Simulation summary

Q: What does BEEF-vdW give for Fe7Ni2 (P-3m1, trigonal)?
A: The density of states within about 0.2 eV of the Fermi energy is 1.081 states/eV per atom, the degree of spin polarisation around E_F is -72.63 % and the largest single-site spin moment (m_max) is 2.647 μ_B.

Task: estimate the r2SCAN meta-GGA result for Ag4SiGeS6 (Cm, monoclinic) (external pressure of 2 GPa).
Answer: calculated E_gap 1.2 eV

Q: What does rSCAN give for BaRu2GeP (I4mm, tetragonal)?
A: The calculated E_gap is 0.0 eV.

Q: What does MACE-MPA-0 (machine-learned potential) give for NbCrP (P-62m)?
A: The bulk modulus B_0 is 267 GPa.

Q: What does r²SCAN+D3(BJ)-ATM give for Mg4S2I3Br (Cm) (on the lattice of Mg4Se2I3Br)?
A: The directional harmonic mean hole mass ⟨1/m_h*⟩⁻¹ is 0.627 m_e.

Task: estimate the rVV10 result for CO2 (P42/mnm) (at 1.5 GPa).
Answer: CBM effective mass 0.74 m_e

Q: What does MS-B86bl give for Sn2SeO5 (P-421c, tetragonal) (cell parameters taken from Sn2SO5)?
A: The calculated E_g^dir is 3.073 eV.

Task: estimate the DFT (PBEsol) result for PtNi (Pmmn, orthorhombic).
Answer: cell volume per atom 13 A^3/atom

Task: estimate the HSE06 hybrid DFT result for Hf2AuAl (I4/mmm).
Answer: cell volume per atom 19 A^3/atom

Q: What does r2SCAN meta-GGA give for Ga4AlP5 (I-4m2)?
A: The E_onset (α = 10 μm⁻¹) is 3.114 eV, the reflectivity at 589 nm is 29.04 %, the optical constant n at 589 nm is 3.338, the k (589 nm) is 0.006 and the k (193 nm) is 3.089.

Task: estimate the r2SCAN meta-GGA result for W2Ir4CuNi (P4/nmm, tetragonal).
Answer: ΔE_f -0.2 eV/atom

Q: What does DFT-LDA give for AgTaO3 (Pm-3m)?
A: The calculated E_gap is 1.6 eV.

Task: estimate the mBEEF result for MoCo5 (Cmmm).
Answer: magnetic moment per atom 1.2 μB/atom

Task: estimate the CHGNet 0.3.0+D3(BJ) (machine-learned potential) result for carbon disulfide (P42/mnm, tetragonal) (remark: doubtful: it relaxed to a cell whose proportions differ from the given one's by over 8%).
Answer: cell volume per atom 30 A^3/atom

Q: What does r2SCAN meta-GGA give for Ti4Si3Ge (P2/m) (+1.5% uniaxial strain along [100])?
A: The cell volume per atom is 15 A^3/atom.

Task: estimate the DFT-LDA result for In4SnSe8 (R3m) (+3% uniaxial strain along [1-100]).
Answer: density of states within about 0.4 eV of the Fermi energy 0.378 states/eV per atom

Task: estimate the GFN1-xTB (tight binding) result for Pb3CdSe4 (I4/mmm).
Answer: bulk modulus B_0 79 GPa

Q: What does PET-OMat-S (machine-learned potential) give for MnFe2Ni5 (Cmmm)?
A: The lowest zone-centre optic mode frequency (negative when imaginary) is 133.2 cm⁻¹.

Q: What does r²SCAN+D3(BJ) give for C12H10N2Te2 (P1) (at 4.5 GPa)?
A: The unit-cell edge length a is 4.978 Å, the lattice parameter b is 6.612 Å, the c-axis lattice parameter is 8.376 Å, the calculated density is 2.873 g/cm³, the mean distance to the closest neighbouring atom is 1.245 Å and the shortest C–neighbor distance in the first coordination shell is 1.085 Å.

Task: estimate the HSE06 hybrid DFT result for C4H12I4N2 (P-1, triclinic) (external pressure of 1.5 GPa) (remark: without LO-TO splitting).
Answer: top zone-centre optical mode 3291 cm⁻¹

Task: estimate the PET-OMAD-S (machine-learned potential) result for Cu3Rh (P63/mmc).
Answer: ΔE_f 0.1 eV/atom

Q: What does TASK give for CaGe2Te3 (Immm, orthorhombic)?
A: The calculated E_g^dir is 1.068 eV.

Q: What does TM give for Li5RuO4 (C2/m)?
A: The calculated E_gap is 0.8 eV.

Task: estimate the r2SCAN meta-GGA result for MgCd5S3Te3 (P3m1) (on the lattice of MgZn5S3Te3).
Answer: mean distance to the closest neighbouring atom 2.449 Å and average nearest-neighbor distance at the 4-coordinate Cd site 2.532 Å